{"compound": "monoclinic (P21/c) ZrO2", "system": "stress-free", "method": "r²SCAN", "mean static dielectric constant at fixed strain": 20.1, "lowest principal static dielectric constant at constant strain": 16.6, "second-largest principal static permittivity at constant strain": 20.9, "greatest principal value of the static relative permittivity tensor at zero strain change": 22.7}